Computed values

| Formula | Symmetry | Theory | Electronic density of states near the Fermi level (within about 0.2 eV) [states/eV per atom] | Mean magnitude of the group velocity on the Fermi surface [10⁵ m/s] |
|---|---|---|---|---|
| AuSbSSe | R3m | optB88-vdW | 0.712 | 4.066 |